First-principles data

Calculations on InNiF6 (No. 148) (spin polarization neglected) with PBEsol yield an a of 5.094 Å, a cell length c of 13.62 Å, a crystal density of 4.678 g/cm³ and a mean nearest-neighbour distance of 1.887 Å.
Calculations on ordered Mg0.125Zn0.875Se (No. 121) with PET-OMat-S+D3(BJ) (machine-learned potential) yield a mean atomic volume of 23 A^3/atom.